Simulation summary

With LDA, we obtain for HfTi$_{3}$Zn$_{4}$ (space group I4/mmm, tetragonal) (remark: doubtful: it includes the strain energy of another functional's geometry) an energy relative to the composition-weighted average of TiZn and HfZn in their P4/mmm forms of 16.80 meV per atom. With SevenNet-l3i5 (machine-learned potential), we obtain for Hf$_{3}$TiZn$_{4}$ (space group Im$\bar{3}$m, cubic) (remark: doubtful: the cell and its end members may not have kept one structure) an energy relative to the composition-weighted average of TiZn and HfZn in their P4/mmm forms of 15.65 meV per atom.